Q: What does PBEsol ΔSCF on r2SCAN+rVV10 geometries give for a surface Hf atom (bonded to 6 O, and to N of the adsorbate; 0.9 Å below the adsorbate-free surface's top heavy atom) beside the adsorbed product of the step O-H* + Ta(NtBu)(NEt2)3 → O-Ta(NtBu)(NEt2)2* + HNEt2 on hydroxylated monoclinic HfO2(001) surface (7.6 bridging OH/nm²) (surface coverage 0.95 nm⁻²) (remark: its lab check passed, but had no case like this; the product may have lower forms; less sure for a transition metal in a compound)?
A: The ΔBE(Hf 4f7/2) vs. the substrate peak is -0.07 eV.